MnB2O4 (P21/c, #14) | r2SCAN+U | ΔE_f: -2.51 eV per atom
NpTh3N6 (R-3, #148) | r²SCAN | ΔE_f: -1.75 eV per atom
Ni4NaAs3 (P4/mmm, #123) | r²SCAN | ΔE_f: -0.33 eV per atom
Y2TiN2 (R-3m) | r²SCAN | ΔE_f: -1.37 eV per atom
Y3AsTe3 (P21/m, #11) | r2SCAN+rVV10 | ΔE_f: -1.67 eV per atom
Pd2Hf (I4/mmm, #139) | r²SCAN | ΔE_f: -0.82 eV per atom
Pt2Te3 (R-3m) | r2SCAN+rVV10 | ΔE_f: -0.41 eV per atom
RhTa2Hf2 (I4/mmm, #139) | r²SCAN | ΔE_f: -0.37 eV per atom
SrAl2SiO3N2 (P212121) | HSE06 | ΔE_f: -2.41 eV per atom
Sn2Al2O7 (C2/c, #15) | HSE06 | ΔE_f: -2.22 eV per atom
CeBa6O8 (Fm-3m, #225) | HSE06 | ΔE_f: -2.77 eV per atom
ZnCd4Te5 (I-4, #82) | r²SCAN | ΔE_f: -0.57 eV per atom
antiperovskite Sr3SnO (Pm-3m) | r²SCAN | ΔE_f: -1.70 eV per atom
InKTe2 (I4/mcm, #140) | r²SCAN | ΔE_f: -0.90 eV per atom
Pb7Zr3O20 (Cmmm) | r²SCAN | ΔE_f: -1.75 eV per atom
CdGa4Bi4S (R3m) | r2SCAN+rVV10 | ΔE_f: -0.14 eV per atom
MnCoCuGe2 (P3m1) | r²SCAN | ΔE_f: -0.08 eV per atom
monoclinic MoZnO4 | r2SCANh | ΔE_f: -1.97 eV per atom [lab value: MoZnO4 (P-1): formation enthalpy -1139.7 kJ/mol]
L-Mg2NF | r²SCAN | ΔE_f: -2.02 eV per atom
Re2YSiC (Pnma, #62) | r²SCAN | ΔE_f: -0.57 eV per atom
CaZrMn4Si4 (P4/mmm) | r²SCAN | ΔE_f: -0.51 eV per atom
Cu5Ge (R32, #155) | PBEsol | ΔE_f: -0.03 eV per atom
MoSrBa2O6 (P21/c, #14) | r2SCANh | ΔE_f: -2.85 eV per atom
ZnCoLa3 (C2/m, #12) | r2SCAN+rVV10 | ΔE_f: -0.11 eV per atom
Fe9Nb2Tb (R-3m, #166) | r²SCAN | ΔE_f: -0.02 eV per atom
Ga2FeO4 (Imma, #74) | r2SCAN+U | ΔE_f: -1.98 eV per atom
V2CeO5 (Cmcm, #63) | r²SCAN | ΔE_f: -3.02 eV per atom
Ge2Te3 (R-3m, #166) | vdW-DF3-opt2 | ΔE_f: -0.04 eV per atom
MnPrCsTe3 (Cmcm, #63) | r2SCAN+rVV10 | ΔE_f: -1.34 eV per atom
L12 TiAl3 (Pm-3m) | r²SCAN | ΔE_f: -0.41 eV per atom [lab value: TiAl3 (I4/mmm): formation enthalpy -146.44 kJ/mol, or -0.37944 eV/atom (298 K)]
Mg4NaP3 (R-3m, #166) | r2SCAN+rVV10 | ΔE_f: -0.76 eV per atom
Cd2Hf4O (C2/m, #12) | r²SCAN | ΔE_f: -0.78 eV per atom